GGA-PBEsol gives a (001)-oriented TaNb2Si6 surface (C222) (d_slab = 19.7 Å) a density of states within about 0.2 eV of the Fermi level of 0.536 states/eV per atom.
optPBE-vdW gives an antimony dopant on a phosphorus site (Sb_P) in ordered PuAs0.75P0.25 (Pm-3m) (1 of 4 replaced) a density of states within about 0.4 eV of the Fermi level of 2.884 states/eV per atom, a spin polarisation near the Fermi level of 97.73 %, a net spin moment of the cell of 79.9 μB and a largest spin moment on one atom of 4.994 μB.
MS1 predicts that ordered Al0.375In0.625P (C2/m) has a density of states within about 0.4 eV of the Fermi level of 0.223 states/eV per atom.
LDA gives an antimony dopant on a sulfur site (Sb_S) in AgBiSF2 (Cmcm) (1 of 6 replaced) a net spin moment of the cell of 1 μB and a largest spin moment on one atom of 0.477 μB.